Calculated properties

gaseous SiEt(NMe2), name: (dimethylamido)(ethyl)silicon | G0W0@ωB97X-D3(BJ)//ωB97X-D3(BJ) | IE of occupied level 1, numbered from the top with degenerate levels merged: 8.1 eV | IE of occupied level 2, numbered from the top with degenerate levels merged: 9.3 eV | IE of occupied level 3, numbered from the top with degenerate levels merged: 11.2 eV | IE of occupied level 4, numbered from the top with degenerate levels merged: 12.5 eV | IE of occupied level 5, numbered from the top with degenerate levels merged: 12.7 eV | IE of occupied level 6, numbered from the top with degenerate levels merged: 13.4 eV
LaF3 in its bulk form (space group P-3c1), etch reaction LaF3(s) + 2 Htfac(g) → LaF(tfac)2(g) + 2 HF(g) (tfac = trifluoroacetylacetonate) | HSE06-D3(BJ)//r2SCAN+rVV10 (remark: only r2SCAN+rVV10 has a lab check's verdict) | overall reaction energy, normalized per atom removed: 3.56 eV
V_Ge near the HfO2/Ge(001) interface, interface 1: upper (001) face of Ge next to HfO2, distance into Ge: 3.2 Å, site coordination: 4 Ge | HSE06 (remark: one site in one model; one charge is only metastable; includes a wider rearrangement of the stack; an unsure charge correction; this method missed its lab check) | optical (vertical) transition level ε_opt(+3→+2) above the valence band edge of Ge: 0.17 eV | reorganization energy in the final charge state, q = +3 → +2: 0.19 eV | optical (vertical) transition level ε_opt(+2→+3) above the valence band edge of Ge: -0.23 eV | reorganization energy in the final charge state, q = +2 → +3: 0.22 eV | ΔQ (+3/+2): 4.8 amu^½ Å
conversion of surface-bound CH3OH to surface-bound CH2OH and one H adatom on Rh(111) with acac preadsorbed at an areal density of 1.3 nm⁻², 1.57 nm² cell, acac: acetylacetonate | rev-vdW-DF2 (remark: this method missed its lab check on clean surfaces' barriers; the clean surface's cell may differ in width) | TS energy shift, covered minus clean surface, gas-referenced: -0.22 eV
Si (elemental silicon), substitutional germanium atom paired with interstitial silicon, net spin moment: 1 μB for charge +1, 0 μB for charge 0, metastable defect configuration for charge +1 | DD-r2SCAN (remark: it has rearranged away from the named sites; one charge is never the lowest (negative U); one vibration describes it poorly; such values missed their lab check) | SHR in charge state +1, from the geometry of charge state 0: 25 | 1D effective phonon energy ħΩ, charge +1, +1/0 CCD: 11 meV | SHR in charge state 0, from the geometry of charge state +1: 23 | 1D effective phonon energy ħΩ, charge 0, +1/0 CCD: 14 meV | emission bandwidth at 0 K for electron capture by a center of charge +1: 0.12 eV
amorphous In-Ga-Zn oxide (In:Ga:Zn = 2:1:3), O atom (bonded to 2 In, 1 Ga and 1 Zn; to 1 In, 1 Ga and 1 Zn without the defect; 2.62 Å from the defect) at interstitial H (charge -1; as H on metal; nearest metals Zn at 1.9 Å, In at 1.9 Å, Zn at 2.1 Å, Zn at 2.2 Å and In at 3.4 Å) | r2SCAN (remark: such values missed their lab check; a learned potential made the glass; usually not the lowest form at this charge; includes a lasting rearrangement of the glass) | nuclear quadrupole coupling constant C_Q of ¹⁷O: 3.47 MHz | ηQ: 0.53
amorphous phase of In-Ga-Zn-O with 4:1:1 cation stoichiometry, O atom (bonded to 4 In; 2.99 Å from the defect) at an O vacancy with one H 3.5 Å away (charge -1; as H on metal; the missing O was bonded to 2 In and 1 Ga; the metals nearest to the vacant site are In at 1.7 Å, In at 1.8 Å, In at 2.1 Å, In at 3.0 Å and In at 3.6 Å) | r2SCAN (remark: not checked against measurements; a learned potential made the glass; it may ionize in a larger cell; metals trap two of the electrons, and in HSE06 such forms are almost never as stable as charge +1; without the cell's charged background, about 0.2 eV higher per unit of positive charge; with the core hole its sign may differ) | initial-state ΔBE(O 1s) vs. the O mean in the defect-free film: 0.12 eV | defect-induced initial-state shift in the O 1s binding energy of the same atom: -0.07 eV
a bilayer of GaSe-type Ga2SSe (S-Ga-Ga-Se from the bottom) on GaSe sliding from AbbA BaaB to AbbA CbbC stacking, sites lettered from the bottom, anions in capitals, strained to a common lattice | rev-vdW-DF2 (remark: not checked against measurements; sensitive to the choice of valence shells) | interlayer binding energy (in AbbA CbbC stacking): 15.57 meV/Å² | ΔE_slide from AbbA CbbC stacking: 16.19 meV per unit cell | sliding barrier per area (out of AbbA CbbC stacking): 1.340 meV/Å² | activation energy for interlayer sliding from AbbA BaaB stacking: 12.45 meV per unit cell | peak interlayer shear stress (out of AbbA CbbC stacking): 314 MPa
clean Ir(111), reaction SiMe3(NMe2) → SiMe3* + NMe2* (dissociative adsorption), 1.02 nm² surface cell | RPBE//r2SCAN+rVV10 (remark: not checked against measurements) | product energy referenced to the separated reactants, at the energetically preferred site found: 0.50 eV
GeAsSe (space group Pnna), interstitial P, in the growth that favours it most, with chemical potentials relative to the elements of 0 eV for P | r2SCAN+rVV10 with HSE06 band edges (remark: a lower state may be missing; the guest may have taken a host atom's site; not checked against measurements) | formation energy E_f of the defect with charge +1 for a Fermi level at the top of the valence band: 1.03 eV
wurtzite GaN (space group P63mc), Cd on Ga's site next to Cd on Ga's site, charge +1, spin 3/2, about C1 symmetry | DD-PBE0 on HSE06 geometries | sum of Cd atomic spin populations: 0.13 electrons | sum of Ga atomic spin populations: -0.07 electrons | sum of N atomic spin populations: 2.94 electrons
cubic SrTiO3 (Pm-3m) containing 1.0×10²¹ cm⁻³ substitutional La on Sr sites (6.25% site fraction), periodic dopants in the neutral charge state, lattice vectors of the r2SCAN-relaxed undoped host, spin-orbit effects omitted | LAK on r2SCAN geometries (remark: not checked against measurements; forms that distort the whole host were lower) | EF − E_CBM of the pure host at equal electron concentration with a homogeneous compensating background charge: 0.149 eV